Simulation summary

* free-standing (001) slab of polar orthorhombic (Pca21) ZrO2 with 6 cation layers, polar axis along c, 1×2 supercell (53 Å²) with 2 OH⁻ adsorbed on the positive surface and 2 H⁺ on the negative, 1 Sn substituting for Zr in the negative surface's outermost cation layer: one-shot HSE06 on r²SCAN+rVV10 orbitals and geometries (remark: not checked against measurements; sensitive to the arrangement of H; the k-mesh can miss a band edge) ionisation energy (polarization's positive face) 7.56 eV, ionisation energy (polarization's negative face) 6.65 eV, electron affinity (polarization's positive face) 2.95 eV, electron affinity (polarization's negative face) 2.04 eV, calculated band gap (counting any surface states) 4.62 eV
* bare (1-102) surface of α-Al2O3, C atom (bonded to 2 C and N) of intact adsorbed aniline, adsorbed at an areal density of 0.82/nm²: r²SCAN ΔSCF on r²SCAN+rVV10 geometries core-level C 1s binding energy (from the vacuum level of the adsorbate-free surface, calibrated to one measured line) 291.54 eV
* adsorbed In atom (In_ad) on free-standing monolayer 1T-ZrSe2: r²SCAN+rVV10 (remark: depends on the cell's size; not checked against measurements) binding energy of the free neutral atom to the sheet (positive if bound) 2.48 eV
* O at the Σ9 (221)[1-10] symmetric tilt grain boundary in bcc W, most stable site, one solute atom per 0.90 nm²: DFT (r2SCAN) shortest O-W distance from the solute 2.04 Å, Bader charge of the O solute -1.28 e, Voronoi volume of the O solute 11.4 Å³